Simulation summary

* rhombohedral Ag₂Al₅ in No. 166, Cd_Al (site 1 of 3), dopant: Cd, 5%: DFT (PBEsol) (remark: doubtful) density of states within about 0.4 eV of the Fermi energy 0.329 states/eV per atom
* monoclinic gold monoselenide in No. 12, (010)-oriented surface, 3.7 Å thin film: DFT (PBE) density of states within about 0.2 eV of the Fermi energy 0.215 states/eV per atom
* monoclinic HfZrSe₂Te₂ in No. 12: rVV10 (remark: doubtful: it includes the strain energy of another functional's geometry) formation enthalpy -1.0 eV/atom
* rhombohedral MgCdS₂ in No. 160, (112̄0)-oriented surface, 4.1 Å thin film: HSEsol calculated E_gap 3.8 eV
* tetragonal V₂MnCo in No. 123: MACE-MPA-0 (machine-learned potential) elastic modulus C44 71.09 GPa, VRH Poisson's ratio 0.355, isotropic aggregate V_P 6.152 km/s, polycrystalline transverse sound velocity 2.919 km/s, Debye temperature from elastic constants 427.3 K
* L10 NiPd in P4/mmm: DFT (PBEsol) bulk modulus B 210 GPa
* Ga2AlBN4 in Pm, neutral Al-on-Ga antisite (site 2 of 2), 32-atom cell, from the pure elements: DFT (PBEsol) defect formation enthalpy ΔH_f -1.7 eV
* monoclinic ScInSi₂O₇ in No. 5: DFT-LDA average distance from In to its 6 nearest neighbors 2.159 angstrom, average distance from Sc to its 6 nearest neighbors 2.097 angstrom